compound; space group; system; method; remark; CBM effective mass [m₀]
ordered AlP0.5As0.5; P-4m2, No. 115; on the lattice of Ga2PAs; PBEsol; doubtful; 0.32
ordered In1.5Al0.5O3; R3, No. 146; -0.8% biaxial strain in the (0001) plane; LDA; -; 0.19
ordered AlAs0.5Sb0.5; R3m, No. 160; -; LAK; -; 0.14
Al2BiLuO6; P4/mmm, No. 123; -; PBE; -; 0.33
ZnSiO3; Imm2, No. 44; -; PBE; -; 0.31
Hf2PbBaO6; Pmm2, No. 25; -; PBE; -; 0.95
ordered ZnS0.75Se0.25; Pm, No. 6; +0.75% uniaxial strain along [001]; r²SCAN; -; 0.18
Mg3Al2O6; R3m; +0.8% biaxial strain in the (0001) plane; r2SCAN+D4; -; 0.36
kyanite (Al2SiO5); -; -1.5% uniaxial strain along [001]; PBEsol; -; 0.41
YSc4InN6; Cm; -; r²SCAN; -; 0.33
LuY3O6; R3, No. 146; -; PBEsol; -; 0.45
Pb4Zr2Sb2O13; Imm2; -3.6% uniaxial strain along [100]; r²SCAN; -; 0.36
CaBaSb4O12; P-31m, No. 162; -; PBEsol; -; 0.41
Cd2RbCsF6; Fm-3m, No. 225; +2% uniaxial strain along [111], other dimensions held; mBJ; -; 0.56
ordered Mg0.5Zn0.5F2; I4_1/amd, No. 141; -; PBE; -; 0.47
SnHfS2Se2; P3m1, No. 156; -1.5% biaxial strain in the (0001) plane; GLLB-SC; -; 0.49